At the r²SCAN level, monoclinic Pt₂Dy₂O₇ (No. 4) shows an average volume per atom of 12.1 A^3/atom.

According to r²SCAN, monoclinic W₂VNi₂MgO₁₂ (No. 13) has a calculated band gap of 0.00 eV.

At the r²SCAN level, monoclinic ThZn₂Rb₂SeS₄ (No. 15) shows an incompressibility of 27 GPa.

According to r²SCAN, rhombohedral Pd₁₂CdCu₃S₇ (No. 160) has a modulus of rigidity of 38 GPa and a Young's modulus E of 104 GPa.

According to r2SCAN+rVV10, an orthorhombic WTl₂OS₃(001) slab (No. 62) (against: water) has an ionisation potential from a semi-local functional of 5.62 eV and a semilocal EA of 3.05 eV.

At the rev-vdW-DF2 level, monoclinic Ga₄O₅F₂ (No. 12) shows a modulus of rigidity of 54 GPa and a Young's modulus E of 140 GPa.

According to r2SCAN+U, a neutral O vacancy in LiMg2NiO4 (Cmce) has a change in total supercell magnetisation on introducing a vacancy of 1.11 μB.

At the r2SCANh level, tetragonal Ag₃AsSe₄ (No. 121) shows an E_form of -0.13 eV/atom.

At the r2SCAN+rVV10 level, cubic PdSr₈ (No. 225) shows a Wulff-averaged surface energy of 0.40 J m-2, an equilibrium morphology flatness of 1, an elongation of the equilibrium morphology of 1, a sphericity of the Wulff shape of 0.92 and a nanoparticle formation energy (size 5 nm) of 0.007 eV/atom.

Experimentally, TaSbO4 (phase not stated) has a band gap of 3.7 eV (powder). According to r²SCAN, monoclinic TaSbO₄ (No. 9) has a calculated band gap of 2.96 eV.

At the r2SCAN+rVV10 level, monoclinic Bi₃Hf₁₁Cs (No. 12) shows an incompressibility of 50 GPa.

At the r2SCAN+rVV10 level, a hexagonal B₃S₃Cl₃(213̄0) slab (No. 176) shows a surface energy σ of 0.11 J m-2.

According to r²SCAN, the (100) surface of NaSn2I4Br (Cmcm) has a surface energy σ of 0.07 J m-2.

At the rev-vdW-DF2 level, hexagonal SrTl₂O₂ (No. 194) shows an E_form of -1.55 eV/atom.

At the HSE06 level, hexagonal Mg₂SrAs₂ (No. 194) shows a calculated Eg^dir of 1.98 eV.

According to r2SCAN+rVV10, orthorhombic AlIn₅Ba₆K₆P₁₂ (No. 18) has a net magnetization of 0.00 μB per atom.

At the r²SCAN level, a tetragonal Sc₂Cu₂Ba₃O₅Te₂(103) slab (No. 139) shows a surface energy σ of 0.70 J m-2.

At the r2SCAN+U level, LiCuO2 (C2/m) shows a calculated Eg^dir of 1.31 eV.

According to r2SCAN+rVV10, B3 BeSe has an average volume per atom of 17.1 A^3/atom.

At the r²SCAN level, triclinic Cr₃V₆H (No. 1) (spin-paired calculation) shows an average volume per atom of 11.5 A^3/atom.

At the r2SCAN+rVV10 level, hexagonal BaO₄ (No. 194) shows a Wulff-averaged surface energy of 0.35 J m-2, a largest {hkl} Wulff area fraction of 40 %, an equilibrium morphology flatness of 1.85, an elongation of the equilibrium morphology of 1, a sphericity of the Wulff shape of 0.88 and a nanoparticle formation energy (size 5 nm) of -1.253 eV/atom.

According to r²SCAN, monoclinic Ti₂Hf₅NaSi₇Te₇ (No. 9) has an incompressibility of 36 GPa.

At the r²SCAN level, hexagonal Os₃Ru (No. 187) shows an average volume per atom of 13.9 A^3/atom.

According to HSE06, NiPt2P6 (P-3) has a calculated Eg^dir of 0.95 eV and a calculated fundamental gap including spin–orbit effects of 0.23 eV.

According to PBEsol, tetragonal InCdRhZr₇ (No. 123) has a calculated band gap of 0.00 eV.

At the r²SCAN level, cubic Nb₁₃N₁₆ (No. 223) shows an average volume per atom of 11.2 A^3/atom.

At the PBEsol level, monoclinic Ni₂Ge₂P (No. 11) shows a modulus of rigidity of 60 GPa and a Young's modulus E of 157 GPa.

At the r²SCAN level, cubic Nb₃Sb₄Te₃ (No. 229) shows a modulus of rigidity of 31 GPa and a Young's modulus E of 83 GPa.

According to r²SCAN, trigonal Zr₆ULi₁₄N₁₄ (No. 147) (remark: the magnetic order is undecided) has a net magnetization of 0.00 μB per atom.

At the r2SCAN+rVV10 level, trigonal AgLu₂LiO₄ (No. 164) shows a CB to CB+1 separation ΔE at the CBM k-point of 1.99 eV, a smallest separation ΔE_min to the next band for near-edge hole states of 0.54 eV, an effective hole mass mh* along the direction of smallest mass of 1.79 m_0, a mh* along the heaviest direction of 10.14 m_0, a depth of the highest opposite-spin valence state below the valence band maximum of 0.00 eV and an energy separation to the next band at the valence band maximum of 0.72 eV.

According to r2SCAN+U, Y7Cu16TaO32 (P1) (remark: the magnetic order is undecided) has a largest local moment of 0.70 μB, a magnetic polarization J of 0.04 T and an E(lowest non-FM order) − E(FM) of -5 meV per magnetic atom.

At the r²SCAN level, monoclinic NaRbGe₂O₅ (No. 14) shows a self-trapping energy for holes of 1.19 eV and a STH level depth of 2.59 eV.